Simulation summary

an optimally tuned hybrid (PBE-based, with a spin-orbit correction) gives TlGaSe2 [I4/mcm] an offset of the lowest direct gap above the band gap, calculated with the optimally tuned hybrid of 0.00 eV.